DFT results

## (1 1 0)-oriented V₄Al surface in I4/mmm, tetragonal
DFT (r2SCAN) results
surface energy: 2.27 J/m²

## LaAgSn in P63mc, (0001) surface
DFT (r2SCAN) results
surface energy: 1.15 J/m²

## (1 1 0)-oriented VCr₃ surface in Fm3̄m, cubic
DFT (r2SCAN) results
surface energy: 2.62 J/m²

## (101̄1)-oriented hcp Hf surface in P6₃/mmc, hexagonal
DFT (PBE) results
surface energy: 1.77 J/m²

## (1 1 1)-oriented Cu₃Ga surface in Pm3̄m, cubic
DFT (r2SCAN) results
surface energy: 1.24 J/m²

## (0001)-oriented Y₂GeCl₂ surface in R3̄m, rhombohedral
r2SCAN+rVV10 results
surface energy: 0.10 J/m²

## (1 0 1)-oriented ZrIrP surface in Imm2, orthorhombic
DFT (r2SCAN) results
surface energy: 2.07 J/m²

## (011̄1)-oriented Co₂Al₃ surface in P3̄m1, trigonal
DFT (r2SCAN) results
surface energy: 1.93 J/m²